First-principles data

formula; space group; system; theory; remark; result; experimental value
VCoSi (010); Pnma, No. 62; 7.1 Å slab; r²SCAN; -; computed band gap 0.00 eV; -
γ-TiCu; P4/nmm; -; PBE; -; "lattice constant a 3.123 Å; lattice constant c 5.926 Å; density 6.403 g/cm³; mean distance to the nearest neighbour 2.606 Å; shortest distance between two atoms 2.567 Å"; "a = 3.11, c = 5.89 Å (γ, B11); TiCu (amorphous): density = 6.25 g/cm³"
Al3BiAsSb (11-20); P3m1, No. 156; 8.6 Å slab; r²SCAN; -; electron affinity 3.99 eV; -
HfZrBr8; P2; -; LDA; doubtful: it includes the strain energy of another functional's geometry; formation energy -1.72 eV per atom; -
GaAlO3; R3c; (11-20) surface, 7.3 Å film; PBE+D3(BJ); doubtful: it includes the strain energy of another functional's geometry; surface energy 1.97 J/m²; -
AgBiMo2O8; I-4; -; PBEsol; -; volume 13.1 Å³ per atom; -
zirconium nitride (ZrN); P63/mmc, No. 194; (10-10) slab, 8.2 Å slab; revPBE; doubtful: it includes the strain energy of another functional's geometry; surface energy 1.52 J/m²; -
hexagonal diamond tin; P63/mmc, No. 194; -; PBE+D3; doubtful; density of states within about 0.2 eV of the Fermi level 0.052 states/eV per atom; -
CoCu4 (100); C2/m, No. 12; 11.0 Å slab; PBEsol; -; work function 4.75 eV; -
HfAl; P4/mmm, No. 123; neutral H at an interstitial site, 32-atom cell, Al-rich growth conditions; MACE-MPA-0 (machine-learned potential); -; formation energy 0.14 eV; -
MoVS4; Pmma, No. 51; two-dimensional structure, 1-layer slab; LDA; -; work function 6.08 eV; -
fluorite-type cobalt disilicide (110); Fm-3m, No. 225; 15.0 Å slab; PET-OMat-S (machine-learned potential); -; surface energy 1.63 J/m²; -